Simulation summary

According to LDA, HfSi3C2Ge2 [P3m1] (remark: doubtful) has an electronic DOS in a window of about ±0.2 eV centered on the Fermi energy of 0.128 states/eV per atom.
At the PBEsol level, IrNi2CuAl2 [P-4m2] (at the lattice parameters of IrPt2CuAl2) (remark: doubtful) shows an electronic DOS in a window of about ±0.2 eV centered on the Fermi energy of 0.773 states/eV per atom.
At the LDA level, B2 CoFe shows an electronic DOS in a window of about ±0.2 eV centered on the Fermi energy of 0.835 states/eV per atom, a mean carrier speed at the Fermi energy of 3.083 10⁵ m/s, a spin polarization P close to the Fermi level of -68.46 % and a maximum spin magnetic moment on a single atom of 2.565 μB. In experiments on CoFe (Pm-3m), the ordered moment is 2.9 μB (for Fe).
According to r2SCAN, ZrSc3N4 [Pm-3m] has an electronic DOS in a window of about ±0.2 eV centered on the Fermi energy of 0.139 states/eV per atom, a Voigt–Reuss–Hill shear modulus of 178.5 GPa, a VRH-averaged elastic modulus E of 425.1 GPa, an elastic constant C11 of 471.4 GPa, an elastic constant C12 of 108.4 GPa and an elastic constant C44 of 176.5 GPa.
According to MS2, Sr2PdZnSi6 [Cm] (at p = 15 GPa) has an electronic DOS in a window of about ±0.2 eV centered on the Fermi energy of 0.202 states/eV per atom.
According to PBE, CuGaSn2O6 [R3] (remark: doubtful) has an electronic DOS in a window of about ±0.2 eV centered on the Fermi energy of 0.191 states/eV per atom.
According to PBEsol, dinickel boride [I4/mcm] has an electronic DOS in a window of about ±0.2 eV centered on the Fermi energy of 0.604 states/eV per atom.
According to RPBE, TaW [Cmmm] (+1.5% [100] uniaxial strain) has an electronic DOS in a window of about ±0.2 eV centered on the Fermi energy of 0.782 states/eV per atom, a mean carrier speed at the Fermi energy of 6.056 10⁵ m/s, an E_strained − E_unstrained of 2.370 meV atom⁻¹ and a uniaxial normal stress (compression negative) of 3.110 GPa.